Simulation summary

non-crystalline Ga$_{2}$O$_{3}$, reaction Ga-O + NH3 → Ga-NH2 + H-O of one molecule with one Ga-O bond, at one 1.79 Å bond picked for a low transition state and for a low product, with the attacked Ga bonded to 4 O, and the leaving O to 2 Ga at an angle of 103° to the bond, with the molecule beside it, before it reacts by r2SCAN+rVV10 (remark: a learned potential made the glass; other bonds change too) → Ga–O distance for the scissile bond (attacked to departing atom) 2.92 angstrom, d(Ga–N) between the attacked atom and the N from the molecule 1.99 angstrom, distance of the transferred hydrogen atom from the molecule's nitrogen atom 1.04 angstrom, distance of the transferred hydrogen atom from the leaving oxygen atom 1.74 angstrom